DFT results

DFT (LDA) gives wz-GaN:Li,Si with 2.08% Li and 4.17% Si as percentages of all cation sites (σ = 0, monodomain, single SQS configuration, Ga₄₅Si₂LiN₄₈) (remark: not checked against measurements) an elastic constant C11 of 361 GPa, an elastic constant C12 of 135 GPa, an elastic constant C13 of 99 GPa, an elastic constant C33 of 401 GPa and an elastic constant C44 of 95 GPa.

DFT-PBEsol gives the band of the O-H stretch of OH bonded to Hf (one mode per cell) at the reacting site after the step O-HfCl3* + H2O → O-HfCl2(OH)* + HCl (earlier: HfCl4 binds at O-H and loses Cl as HCl) on (101)-oriented alpha-cristobalite SiO₂ with 4.9 Q3 Si-OH surface sites per nm² (computational cell 1.6 nm² in area) (remark: the product may have lower forms) a mean length of the stretching bonds of 0.973 Å.

B3LYP-D4/C-PCM predicts that H₂SO₄-induced splitting of Si(OSiH₃)(OH)₂-OSiH₃ (SiO₂ model cluster) at its Si–O bond under aqueous conditions (microsolvated by 3 additional H2O, c(preassociated etchant) = 1 mol/L, associative path) (remark: this method missed its lab check) has a Gibbs energy rise at 25 °C (between the two points that set ωB97M-V's barrier) of 68.4 kJ/mol.

scalar-relativistic LDA predicts that a two-atom system of uncharged Se and Cd in free space (most stable electronic state found, E = 0 for the dissociated atoms) (remark: not checked against measurements) has an interaction energy (1.3 Å apart) of 43.47 eV, an interaction energy (1.4 Å apart) of 27.25 eV, an interaction energy (1.5 Å apart) of 16.74 eV, an interaction energy (1.6 Å apart) of 9.849 eV, an interaction energy (1.8 Å apart) of 2.385 eV and an interaction energy (2 Å apart) of -0.635 eV.